Simulation summary

With transition-state theory on optB88-vdW//r2SCAN+rVV10, we obtain for TaCl5 adsorbed on a full inhibitor layer of (dimethylamino)trimethylsilane (bound by SiMe3(NMe2) + H* → SiC3H9* + C2H7N; 2.8 per nm²), less one molecule per cell, on amorphous SiO₂ surface with an OH density of 4.1 nm⁻² (A = 1.45 nm² per cell) (remark: not checked against measurements; one patch of a glass that a learned potential made; the slab has a lower form; with estimated vibrations) a Arrhenius activation energy of molecular desorption (400 °C) of 0.91 eV, a log10 of the rate constant of molecular desorption in s⁻¹ (250 °C) of 8.7, a log10 of the rate constant of molecular desorption in s⁻¹ (400 °C) of 10.7 and a log10 of the rate constant of molecular desorption in s⁻¹ (550 °C) of 12.0.